Formula  Space group  Case  Functional  Remark  Result
LuSF  No. 129  -  SevenNet-0+D3(BJ) (machine-learned potential)  -  frequency of the highest optical mode at Γ in the computed cell 371.4 1/cm
Rb3Cr3TeS5  No. 8  -  r2SCAN  -  frequency of the highest optical mode at Γ in the computed cell 322.4 1/cm; maximum spin magnetic moment on a single atom 3.018 μ_B; RbCrS2–RbCrTe2 mixing energy (R3m endmembers as reference) 39.07 meV/atom
Ga2PSb  No. 122  -  HSE06  -  frequency of the highest optical mode at Γ in the computed cell 359.8 1/cm
CrFe2ScN  No. 123  -  HSE06  doubtful  frequency of the highest optical mode at Γ in the computed cell 519.2 1/cm
Cu2TlAlSe2S2  No. 1  -  LDA  -  frequency of the highest optical mode at Γ in the computed cell 412.2 1/cm
Li4Ge4As3P  No. 160  -  r2SCAN  -  frequency of the highest optical mode at Γ in the computed cell 330.0 1/cm
CsRbTl2Hg2S4  No. 3  -  N12  -  frequency of the highest optical mode at Γ in the computed cell 363.0 1/cm
Fe4Pd3Pt  No. 21  -  r2SCAN  doubtful: the result may have an error that comes from the set-up or the analysis  frequency of the highest optical mode at Γ in the computed cell 225.7 1/cm
LaRhSi3  No. 42  -  MACE-MPA-0 (machine-learned potential)  -  frequency of the highest optical mode at Γ in the computed cell 376.8 1/cm
Sr4O3  No. 215  -  MACE-MPA-0+D3(BJ) (machine-learned potential)  -  frequency of the highest optical mode at Γ in the computed cell 330.6 1/cm
CaNbVO6  No. 8  -  PBEsol  -  frequency of the highest optical mode at Γ in the computed cell 890.2 1/cm
Lu3Bi2SbO6  No. 12  -  SevenNet-0 (machine-learned potential)  -  frequency of the highest optical mode at Γ in the computed cell 531.3 1/cm; LuBiO2–LuSbO2 mixing energy (R-3m endmembers as reference) -1.032 meV/atom
Cs2HfCl6  Fm-3m  -  r2SCAN  -  frequency of the highest optical mode at Γ in the computed cell 325.6 1/cm
HfSe2Br2  No. 12  -  r²SCAN+D3(BJ)  -  frequency of the highest optical mode at Γ in the computed cell 316.9 1/cm
GeS2  No. 4  -  HSE06  -  frequency of the highest optical mode at Γ in the computed cell 444.1 1/cm
Cu2ZnSnSe2S2  No. 42  1 + 1 superlattice  PBEsol  -  frequency of the highest optical mode at Γ in the computed cell 308.4 1/cm
SnPb3S2Se2  No. 8  -  r2SCAN  doubtful: the cells may differ in a second way, such as a distortion that only some of them made, so their differences needn't come from the stated change  frequency of the highest optical mode at Γ in the computed cell 202.5 1/cm
MoPt4  No. 87  -  MACE-MPA-0 (machine-learned potential)  -  frequency of the highest optical mode at Γ in the computed cell 179.9 1/cm
rock salt PbSe  No. 225  -  rVV10  -  frequency of the highest optical mode at Γ in the computed cell 88.78 1/cm
Ba2CuAgCd2S5  No. 8  -  HSE06  -  frequency of the highest optical mode at Γ in the computed cell 302.6 1/cm; Ba2Cu2Cd2S5–Ba2Ag2Cd2S5 mixing energy (C2/m endmembers as reference) 4.323 meV/atom
Mo3WO6  No. 146  -  r2SCAN  -  frequency of the highest optical mode at Γ in the computed cell 723.8 1/cm; Mo2O3–W2O3 mixing energy (R-3c endmembers as reference) -7.803 meV/atom
HfFe5  No. 10  -  PET-OMat-S (machine-learned potential)  -  frequency of the highest optical mode at Γ in the computed cell 281.2 1/cm
Cs2NiF5  No. 123  -  r2SCAN  -  frequency of the highest optical mode at Γ in the computed cell 582.8 1/cm; maximum spin magnetic moment on a single atom 0.837 μ_B
ZrTiSi2O8  I-4m2  -  r2SCAN  -  frequency of the highest optical mode at Γ in the computed cell 1063 1/cm; ZrSiO4–TiSiO4 mixing energy (I41/amd endmembers as reference) 23.13 meV/atom